{"formula": "non-crystalline InGaZnO4", "case": "Ga atom (bonded to 4 O; 3.95 Å from the defect) at an O vacancy (charge 0; the missing O was bonded to 3 In and 1 Zn; nearest metals Zn at 1.6 Å, In at 2.0 Å, In at 2.3 Å, In at 2.5 Å and Zn at 3.0 Å)", "xc": "LAK on r2SCAN geometries", "remark": "such values missed their lab check; a learned potential made the glass", "nuclear quadrupole coupling constant C_Q of ⁷¹Ga [MHz]": 11.9}